First-principles data

| Crystal | Symmetry | Functional | Remark | Heat of formation [eV atom⁻¹] |
|---|---|---|---|---|
| Sr2MgSbAs | Cmc21 | r²SCAN | - | -1.21 |
| In3GaSeS3 | Pm | GGA-PBEsol | doubtful: it relaxed to a cell whose proportions differ from the given one's by over 8% | -0.52 |